DFT results

r²SCAN run on Sn5AlCa (R-3m) finished: ρ = 5.01 g/cm³, formation energy with respect to competing phases = 43 meV/atom, atomisation energy per atom = 3.33 eV/atom, DOS at E_F = 0.12 per eV per atom
r²SCAN run on HfMnO3 (R-3) finished: ρ = 7.72 g/cm³, formation energy with respect to competing phases = 54 meV/atom, atomisation energy per atom = 6.61 eV/atom